La2 O13 Th5 [R3m, no. 160] by r2SCAN => 5f orbital population per Th atom (occupied states) 0.6, mean energy of the filled thorium 5f states measured from the valence band edge -1.43 eV, 2p orbital population per O atom (occupied states) 4.7, mean energy of the filled oxygen 2p states measured from the valence band edge -1.74 eV